The band of the Si-O stretch of OH bonded to Si (mixed with the motion of the slab's own bonds; one mode per cell) at the reacting site before the step O-H* + SiMe3(NMe2) → O-SiMe3* + HNMe2 on SiO2(101) (α-cristobalite) terminated by 2.4 OH and 2.4 trimethylsilyloxy groups per nm² (1.6 nm² surface cell) was studied in r2SCAN+rVV10 (remark: not checked against measurements; one of several forms of this termination), where its infrared band strength per cell for out-of-plane polarisation equals 17 km/mol.

Within DFT-PBEsol, the band of the Ga-O stretch of OH bonded to Ga (the lower in wavenumber of 2 such; one mode per cell) at the reacting site after the step O-H* + O-AlMe2* → (O)2AlMe* + CH4 (earlier: AlMe3 monomer binds at O-H and loses Me as CH4) on a-InGaZnO4 surface at a coverage of 6.9 OH/nm² (1.2 nm² surface cell) (remark: not checked against measurements; one small patch, and a learned potential made the glass; another conformer than in r2SCAN+rVV10; the product may have lower forms; rough, from few k-points) is found to have a total in-plane IR intensity per cell (both components added) of 120 km/mol.

The band of the symmetric Ge-H stretch of GeH3 bonded to Ge (one mode per cell) at the reacting site after the step Ge2H6(g) → GeH3* + GeH3* (at the two atoms of one dimer (bare Si and bare Ge)) on otherwise H-passivated Si(001)-(2×1) surface (2.4 nm² surface cell) was studied in rev-vdW-DF2 (remark: not checked against measurements; the product may have lower forms), where its infrared band strength per cell for out-of-plane polarisation equals 52 km/mol.